Relaxed structures from a DFT study of interstitial H near the interface of pseudomorphic In0.5Ga0.5P on GaAs(001)

They can include metastable forms and reference structures, such as a clean host or a free molecule. Learned potentials proposed many of the starting structures, and made any amorphous part.

A periodic cell (As96Ga152HIn40P96, charge -1), relaxed in HSE06:
385
Lattice="11.3359 11.3359 0 -11.3359 11.3359 0 0 0 33.8213" pbc="T T T"
Ga 0.001 0.002 0.645
Ga -2.833 2.835 0.611
Ga 2.834 2.835 0.614
Ga -5.668 5.67 0.643
Ga 0.001 5.669 0.645
Ga 5.668 5.669 0.646
Ga -8.501 8.504 0.613
Ga -2.834 8.503 0.613
Ga 2.834 8.503 0.613
Ga 8.502 8.503 0.613
Ga -5.668 11.338 0.646
Ga 0 11.338 0.645
Ga 5.668 11.337 0.643
Ga -2.834 14.171 0.614
Ga 2.833 14.171 0.611
Ga 0 17.005 0.645
As 1.407 1.439 2.048
As -1.405 4.23 2.046
As -4.262 7.108 2.047
As 1.407 7.107 2.047
As 7.075 7.107 2.048
As -7.074 9.899 2.048
As -1.406 9.9 2.047
As 4.263 9.899 2.046
As -4.262 12.776 2.049
As 1.406 12.776 2.046
As 7.075 12.774 2.044
As -7.073 15.567 2.049
As -1.406 15.568 2.048
As 4.261 15.568 2.044
As 1.406 18.444 2.046
As -1.405 21.235 2.046
Ga -2.834 5.669 3.443
Ga 2.834 5.669 3.446
Ga -8.501 11.338 3.447
Ga -2.834 11.337 3.446
Ga 2.834 11.337 3.442
Ga 8.503 11.337 3.444
Ga -2.834 17.005 3.447
Ga 2.834 17.006 3.443
Ga 0.001 2.836 3.487
Ga -5.667 8.504 3.487
Ga 0 8.503 3.485
Ga 5.669 8.504 3.486
Ga -5.668 14.171 3.49
Ga 0.001 14.172 3.486
Ga 5.668 14.171 3.478
Ga 0.001 19.84 3.486
As -4.248 4.257 4.876
As 1.423 4.26 4.884
As -1.422 7.078 4.88
As 4.247 7.08 4.883
As -9.914 9.928 4.884
As -4.246 9.929 4.884
As 1.423 9.929 4.88
As 7.092 9.928 4.883
As -7.089 12.747 4.886
As -1.42 12.747 4.883
As 4.248 12.748 4.876
As 9.914 12.745 4.882
As -4.245 15.597 4.886
As 1.422 15.598 4.883
As -1.421 18.415 4.883
As 4.245 18.414 4.882
Ga 0.001 0.002 6.307
Ga 2.835 2.836 6.307
Ga -0.001 5.67 6.305
Ga 5.668 5.671 6.308
Ga -8.501 8.503 6.304
Ga -2.833 8.502 6.301
Ga 2.833 8.504 6.301
Ga 8.505 8.504 6.305
Ga -5.667 11.338 6.311
Ga 0.001 11.336 6.305
Ga 5.669 11.341 6.301
Ga -2.832 14.171 6.305
Ga 2.838 14.172 6.298
Ga 8.498 14.171 6.298
Ga 0.001 17.008 6.309
Ga 5.668 17.001 6.301
As 1.414 1.42 7.722
As -1.423 4.25 7.713
As 4.252 4.255 7.722
As -4.251 7.081 7.713
As 1.417 7.088 7.719
As 7.087 7.089 7.723
As -7.084 9.916 7.722
As -1.416 9.919 7.719
As 4.252 9.925 7.714
As -4.247 12.756 7.722
As 1.423 12.756 7.714
As 7.084 12.755 7.721
As -1.415 15.589 7.722
As 4.251 15.586 7.721
As 1.417 18.426 7.725
As -1.414 21.255 7.725
Ga -0.006 2.842 9.137
Ga -2.833 5.67 9.141
Ga 2.825 5.665 9.147
Ga -5.661 8.498 9.137
Ga -0.001 8.502 9.141
Ga 5.667 8.511 9.135
Ga -8.494 11.345 9.145
Ga -2.838 11.328 9.147
Ga 2.835 11.338 9.142
Ga 8.501 11.336 9.146
Ga -5.668 14.17 9.142
Ga 0.009 14.17 9.135
Ga 5.669 14.172 9.143
Ga -2.834 17.005 9.15
Ga 2.834 17.004 9.146
Ga 0.006 19.845 9.152
As 4.251 7.099 10.545
As -1.405 12.756 10.545
As -1.416 1.42 10.558
As 1.411 4.238 10.553
As -4.251 4.251 10.561
As -7.084 7.088 10.558
As -1.417 7.087 10.56
As -9.913 9.925 10.567
As -4.264 9.913 10.553
As 1.417 9.919 10.558
As 7.086 9.915 10.563
As -7.079 12.761 10.554
As 4.252 12.756 10.561
As -4.251 15.587 10.565
As 1.414 15.588 10.562
As -1.414 18.426 10.563
Ga 0.002 0.01 11.988
Ga -2.831 2.835 11.984
Ga -5.667 5.672 11.98
Ga 0.006 5.664 11.968
Ga 5.684 5.708 11.97
Ga -8.493 8.505 11.992
Ga -2.839 8.509 11.972
Ga 2.835 8.503 11.981
Ga 0 11.338 11.977
Ga 5.669 11.335 11.98
Ga -5.662 11.36 12.002
Ga -8.478 14.176 12.006
Ga -2.795 14.187 11.974
Ga 2.833 14.172 11.984
Ga -0.002 17.007 11.991
Ga -2.832 19.836 11.994
As -1.42 4.264 13.398
As 4.21 4.365 13.361
As -4.243 7.08 13.398
As 1.414 7.083 13.396
As -7.086 9.924 13.405
As -1.417 9.921 13.396
As 4.247 9.927 13.399
As 9.918 9.928 13.401
As -4.142 12.712 13.362
As 1.421 12.747 13.399
As 7.092 12.746 13.4
As -9.918 12.751 13.405
H -7.029 12.814 13.442
As -1.425 15.615 13.415
As 4.246 15.598 13.4
As -4.227 18.411 13.415
As 1.422 18.418 13.401
Ga -6.061 13.782 14.403
Ga -0.001 2.833 14.796
Ga -2.831 5.672 14.837
Ga -5.67 8.502 14.796
Ga 0.001 8.504 14.791
Ga 5.667 8.494 14.796
Ga 2.832 11.335 14.838
Ga 8.504 11.334 14.842
Ga -0.009 14.17 14.796
Ga 5.669 14.172 14.797
Ga 2.831 17.007 14.842
Ga -0.016 19.823 14.809
Ga 2.83 5.704 14.856
Ga -2.799 11.334 14.855
Ga -8.488 11.352 14.852
Ga -2.901 16.938 14.907
As -4.399 15.427 16.108
As -1.405 1.438 16.24
As 1.411 4.231 16.235
As -7.074 7.108 16.239
As -1.404 7.109 16.236
As -4.262 9.904 16.234
As 1.406 9.898 16.236
As 7.075 9.895 16.235
As 4.262 12.775 16.234
As 1.402 15.568 16.235
As 7.075 15.568 16.235
As -1.428 18.422 16.229
As 1.394 21.222 16.229
As 4.279 7.106 16.256
As -7.109 12.743 16.33
As -1.406 12.791 16.255
Ga -5.668 5.67 17.638
Ga 0.005 5.668 17.634
Ga 0.001 11.345 17.637
Ga 5.67 11.335 17.636
Ga -2.893 14.233 17.616
Ga -5.608 16.944 17.584
Ga -0.01 17.007 17.638
Ga 0.002 22.662 17.636
Ga -2.833 2.834 17.67
Ga 2.826 2.848 17.705
Ga -2.836 8.509 17.666
Ga 2.843 8.503 17.668
Ga -5.656 11.33 17.671
Ga 2.832 14.173 17.667
Ga -2.832 19.828 17.671
Ga 2.824 19.841 17.669
P -1.473 4.337 18.967
P 4.203 4.352 18.966
P -4.193 7.003 18.967
P 1.476 7.004 18.966
P -7.143 9.99 18.978
P -1.472 10.006 18.966
P 4.196 10.007 18.97
P 9.858 10.002 18.967
P -9.876 12.668 18.979
P -4.179 12.679 18.965
P 1.477 12.671 18.97
P 7.141 12.67 18.967
P -1.484 15.67 18.956
P 4.194 15.671 18.967
P -4.197 18.326 18.955
P 1.472 18.335 18.968
In -0.008 2.833 20.378
Ga -2.833 5.67 20.401
Ga 2.841 5.671 20.399
In -5.67 8.495 20.377
In 0 8.504 20.366
In 5.672 8.491 20.357
Ga -8.504 11.335 20.403
Ga -2.833 11.345 20.399
Ga 2.836 11.339 20.404
Ga 8.499 11.333 20.403
In -5.67 14.169 20.358
In -0.011 14.175 20.358
In 5.667 14.17 20.37
Ga -2.832 17.007 20.394
Ga 2.83 17.002 20.404
In -0.001 19.838 20.368
P -4.126 4.233 21.803
P 1.543 4.234 21.801
P -1.541 7.106 21.803
P 4.126 7.109 21.804
P -9.795 9.898 21.805
P -4.124 9.901 21.8
P 1.543 9.901 21.803
P 7.206 9.896 21.801
P -7.21 12.774 21.801
P -1.539 12.774 21.805
P 4.127 12.774 21.807
P 9.786 12.771 21.809
P -4.126 15.568 21.797
P 1.538 15.563 21.801
P -1.543 18.441 21.803
P 4.123 18.434 21.809
In -0.001 0 23.198
Ga 2.834 2.835 23.23
In 0.001 5.669 23.196
In 5.67 5.668 23.192
Ga -8.503 8.501 23.235
Ga -2.835 8.504 23.232
Ga 2.835 8.504 23.233
Ga 8.502 8.502 23.232
In -5.668 11.337 23.193
In 0.001 11.338 23.197
In 5.669 11.334 23.197
Ga -2.835 14.173 23.229
Ga 2.832 14.171 23.234
Ga 8.498 14.17 23.237
In -0.001 17.004 23.195
In 5.668 17.001 23.201
P -1.53 4.258 24.636
P 4.139 4.258 24.633
P -4.138 7.08 24.636
P 1.529 7.08 24.635
P -7.197 9.926 24.634
P -1.529 9.926 24.635
P 4.138 9.927 24.638
P 9.805 9.925 24.637
P -9.807 12.748 24.634
P -4.139 12.748 24.633
P 1.53 12.747 24.638
P 7.195 12.747 24.638
P -1.53 15.594 24.635
P 4.137 15.592 24.639
P -4.139 18.415 24.635
P 1.528 18.414 24.637
In 0 2.835 26.049
Ga 2.834 5.669 26.049
In -5.668 8.503 26.049
In 0 8.503 26.049
In 5.668 8.502 26.049
Ga -8.502 11.337 26.049
Ga -2.835 11.338 26.049
In -5.668 14.171 26.047
In -0.001 14.171 26.049
Ga -2.834 17.005 26.049
In -0.001 19.838 26.049
Ga -2.834 5.669 26.051
Ga 2.834 11.337 26.052
Ga 8.501 11.336 26.052
In 5.666 14.169 26.053
Ga 2.833 17.005 26.052
P -4.139 4.257 27.469
P 1.53 4.257 27.468
P -1.529 7.081 27.469
P 4.138 7.08 27.469
P -9.807 9.925 27.468
P -4.139 9.925 27.468
P 1.529 9.925 27.47
P 7.197 9.924 27.47
P -7.197 12.749 27.467
P -1.53 12.749 27.468
P 4.138 12.748 27.472
P 9.807 12.749 27.469
P -4.139 15.593 27.468
P 1.529 15.593 27.47
P -1.53 18.416 27.469
P 4.139 18.417 27.469
In 0.001 0.001 28.902
Ga -2.834 2.835 28.868
Ga 2.834 2.835 28.867
In -5.668 5.669 28.903
In 0.001 5.669 28.902
In 5.668 5.668 28.901
Ga -8.502 8.504 28.867
Ga -2.834 8.504 28.867
Ga 2.834 8.502 28.868
Ga 8.502 8.502 28.868
In -5.668 11.338 28.901
In -0.001 11.337 28.902
In 5.668 11.336 28.904
Ga -2.835 14.171 28.867
Ga 2.833 14.171 28.869
In -0.001 17.005 28.903
P -1.542 4.233 30.301
P 4.126 4.233 30.301
P -4.126 7.106 30.301
P 1.542 7.105 30.302
P -7.21 9.902 30.301
P -1.543 9.901 30.302
P 4.125 9.9 30.302
P 9.794 9.901 30.301
P -9.793 12.773 30.301
P -4.126 12.773 30.301
P 1.541 12.773 30.302
P 7.211 12.773 30.302
P -1.543 15.569 30.301
P 4.125 15.569 30.302
P -4.126 18.44 30.301
P 1.542 18.442 30.301
In 0.001 2.835 31.731
Ga -2.834 5.669 31.699
Ga 2.834 5.668 31.7
In -5.668 8.504 31.731
In 0 8.503 31.732
In 5.668 8.502 31.732
Ga -8.501 11.338 31.7
Ga -2.834 11.337 31.7
Ga 2.834 11.337 31.699
Ga 8.503 11.337 31.699
In -5.668 14.171 31.732
In -0.001 14.171 31.732
In 5.668 14.171 31.732
Ga -2.834 17.005 31.7
Ga 2.834 17.006 31.699
In 0 19.839 31.732
P -4.194 4.336 33.137
P 1.474 4.335 33.138
P -1.473 7.002 33.138
P 4.195 7.002 33.138
P -9.862 10.004 33.137
P -4.195 10.004 33.138
P 1.474 10.004 33.138
P 7.142 10.003 33.136
P -7.141 12.671 33.138
P -1.474 12.671 33.138
P 4.194 12.67 33.136
P 9.864 12.67 33.137
P -4.194 15.672 33.138
P 1.473 15.672 33.136
P -1.474 18.338 33.137
P 4.194 18.34 33.137
